Simulation summary

With transition-state theory on rev-vdW-DF2//r2SCAN+rVV10, we obtain for the etch step (*Si)2(*SiI)SiI + Br(g) → (*Si)2SiIBr + *SiI• (Br• breaking the Si-Si dimer bond) on Si(100)-(2×1):I with one I on each dimer atom (surface unit cell of 1.18 nm²) (remark: r2SCAN+rVV10 missed its lab check on barriers; includes the strain of a crowded layer; semilocal DFT tends to lower or remove radicals' barriers) a log10 of the rate constant of crossing the barrier in s⁻¹ (from the adsorbed state, 25 °C) of -5.0, a log10 of the rate constant of crossing the barrier in s⁻¹ (from the adsorbed state, 250 °C) of 2.2 and a log10 of the rate constant of crossing the barrier in s⁻¹ (from the adsorbed state, 600 °C) of 6.1.
Calculations on the etch step *Al + *OH + HF(g) + HF(g) → *Al-F + HF(g) + H2O(g) (HF turning OH into H2O, with a second HF as the proton's relay) on hydroxylated α-Al2O3(1-102), with 4.1 terminal OH and 4.1 bridging OH per nm² (1.22 nm² cell) with transition-state theory on HSE06-D3(BJ)//r2SCAN+rVV10 (remark: not checked against measurements; a higher saddle may lie on the way; a lower path may exist; the products lie above the transition state; the saddle covers only a later part of the step) yield a log10 of the rate constant of crossing the barrier in s⁻¹ (from the start of the path, 25 °C) of 2.4, a log10 of the rate constant of crossing the barrier in s⁻¹ (from the start of the path, 250 °C) of 7.1 and a log10 of the rate constant of crossing the barrier in s⁻¹ (from the start of the path, 600 °C) of 9.6.